optB88-vdW gives a neutral v(Ta) center in tetragonal Mo₂Ta (space group I4/mmm) (supercell size: 27 atoms) a D(E) averaged from about 0.4 eV below to about 0.4 eV above E_F of 0.658 states/eV per atom.
DFT (r2SCAN) gives Ca2Rh2Sb (space group C2/c) a lattice parameter a of 9.953 Å, a b of 5.697 Å, a c of 7.929 Å, a mass density of 6.179 g/cc, a mean nearest-neighbour distance of 2.792 Å and an interaxial angle β in the conventional cell of 102.9 deg.